V_O centre in the near-interface region of the SiO2/4H-SiC(11-20) system, 2-coordinated site (all Si) in amorphous SiO2, 3.0 Å away from interface 2
functional: r2SCAN meta-GGA
remark: one site in one model; one charge is only metastable; the same calculation in HSE06 missed its lab check
transition level above valence band of 4H-SiC (+2/0): -0.32 eV
transition level above valence band of 4H-SiC (+1/0): -0.78 eV